Calculated properties

TaN/HfO$_2$ (2.4 nm)/SiO$_2$ (0.7 nm) with 3 N in the oxygen plane and 4 Hf in the contact plane was studied in GGA-PBE, where its W$_{sep}$ equals 7.35 J/m^2.
MoC/HfO$_2$ (1.8 nm)/SiO$_2$ (0.4 nm) with 2 Al in the cap plane and 2 N in the oxygen plane was studied in GGA-PBEsol, where its W$_{sep}$ equals 7.27 J/m^2.
Within GGA-PBE, CoSi$_2$/Si (type A, 1/3 B in plane 1, doping 2 × 10²⁰ cm⁻³) is found to have a W$_{sep}$ of 2.62 J/m^2.
Within PBEsol rigid separation, WC deposited on a bilayer of 2.8-nm-thick HfO$_2$ atop 0.4-nm-thick SiO$_2$ is found to have a W$_{sep}$ of 2.51 J/m^2.
NbN on 1.4 nm HfO2 and 0.8 nm SiO2, oxygen plane with 1 C and 2 N, contact plane with 3 Hf and 1 Y, second plane with 4 C was studied in GGA-PBEsol, where its W$_{sep}$ equals 7.95 J/m^2.
TiC/HfO$_2$ (2.1 nm)/SiO$_2$ (0.5 nm) gate stack with 3 vacancies in the oxygen plane, 4 vacancies in the contact plane and 4 N in the second plane was studied in GGA-PBEsol, where its W$_{sep}$ equals 10.5 J/m^2.
Ru (10-12) twin with Al and Si was studied in VASP (PBEsol), where its W$_{sep}$ equals 5.86 J/m^2, its embrittlement potency equals 0.489 eV per solute and its GB expansion δz equals 0.738 Å.
Within GGA-PBE, the (10-12) twin boundary in Ru with co-segregated Ge and Si is found to have a W$_{sep}$ of 4.65 J/m^2, an embrittlement potency of 0.832 eV per solute, a segregation energy E$_{seg}$ of the most weakly bound solute atom of -1.09 eV and a GB expansion δz of 0.737 Å.
NiSi$_2$-contacted silicon with the Ir-first A-type interface at a doping level of 3×10²⁰/cm³ was studied in our DFT code (PBE), where its W$_{sep}$ equals 2.40 J/m^2, its energy depth of E$_F$ within the slab's own electronic bands equals 0.00 eV and its log₁₀ of the contact resistivity for p-type doping equals -9.08 Ω cm².
Within GGA-PBE, the ruthenium Σ7(21-30) grain boundary co-doped with boron and tungsten is found to have a W$_{sep}$ of 5.07 J/m^2, a GB segregation energy of -1.20 eV per solute, an embrittlement potency of -0.173 eV per solute and a segregation energy E$_{seg}$ of the most weakly bound solute atom of -0.390 eV.
the Cu Σ5(210) grain boundary co-doped with Ca and S was studied in our DFT code (PBE), where its W$_{sep}$ equals 1.45 J/m^2, its GB segregation energy equals -1.78 eV per solute and its embrittlement potency equals 0.783 eV per solute.
Within VASP (PBEsol), the Cu Σ5(310) STGB with Ti segregation is found to have a W$_{sep}$ of 3.60 J/m^2, a GB segregation energy of -0.941 eV per solute and a segregation energy E$_{seg}$ of the most weakly bound solute atom of -0.941 eV.
HfN/HfO$_2$ (1.8 nm)/SiO$_2$ (0.5 nm) with 1 Sr in the cap plane and 2 N in the oxygen plane was studied in PBEsol rigid separation, where its W$_{sep}$ equals 6.34 J/m^2.
Within GGA-PBEsol, the Y$_3$Si$_5$/Si junction with La-first stacking and 3/3 of plane 1 occupied by Sn at a doping level of 3 × 10²⁰/cm³ is found to have a W$_{sep}$ of 2.73 J/m^2 and an energy depth of E$_F$ within the slab's own electronic bands of 0.00 eV.
Within VASP (PBEsol), a Σ7(21-30) titanium bicrystal with S solute at the interface is found to have a W$_{sep}$ of 3.19 J/m^2, a GB segregation energy of -0.794 eV per solute, a segregation energy E$_{seg}$ of the most weakly bound solute atom of -0.794 eV and a GB expansion δz of 0.305 Å.
Within our DFT code (PBE), the Cu Σ5(210) grain boundary co-doped with B and Nb is found to have a W$_{sep}$ of 3.09 J/m^2, an embrittlement potency of -0.718 eV per solute and a GB expansion δz of 0.945 Å.
Within GGA-PBEsol, the Lu$_3$Si$_5$/Si interface at a doping concentration of 3 × 10²⁰ cm⁻³ is found to have a W$_{sep}$ of 2.77 J/m^2.
TiN/HfO$_2$ (2.65 nm)/SiO$_2$ (0.5 nm) with 2 N in the oxygen plane and 4 Pt in the contact plane was studied in PBEsol rigid separation, where its W$_{sep}$ equals 4.31 J/m^2.
the Ir Σ5(210) grain boundary co-doped with Hf and Zr was studied in GGA-PBE, where its W$_{sep}$ equals 4.91 J/m^2, its GB segregation energy equals -1.24 eV per solute, its embrittlement potency equals -0.287 eV per solute and its segregation energy E$_{seg}$ of the most weakly bound solute atom equals -1.22 eV.
Within GGA-PBE, the Cu Σ5(310) grain boundary co-doped with Ni and Zr is found to have a W$_{sep}$ of 3.25 J/m^2, a GB segregation energy of -1.09 eV per solute, an embrittlement potency of -0.619 eV per solute and a segregation energy E$_{seg}$ of the most weakly bound solute atom of -0.375 eV.
Within GGA-PBE, ZrN-gated stack of 1.8-nm-thick HfO$_2$ on 0.7-nm-thick SiO$_2$ with 3 atoms removed from the oxygen plane and 4 from the contact plane is found to have a W$_{sep}$ of 8.50 J/m^2.
Within VASP (PBEsol), a Σ7(21-30) rhenium bicrystal with B solute at the interface is found to have a W$_{sep}$ of 5.97 J/m^2, an embrittlement potency of -1.10 eV per solute, a segregation energy E$_{seg}$ of the most weakly bound solute atom of -1.68 eV and a GB expansion δz of 0.303 Å.
a Σ7(21-30) titanium bicrystal with Ni solute at the interface was studied in VASP (PBEsol), where its W$_{sep}$ equals 3.80 J/m^2, its GB segregation energy equals -0.853 eV per solute, its segregation energy E$_{seg}$ of the most weakly bound solute atom equals -0.853 eV and its GB expansion δz equals 0.230 Å.
Within GGA-PBEsol, Au on 2-plane BeTe on InP(110) is found to have a W$_{sep}$ of 1.32 J/m^2.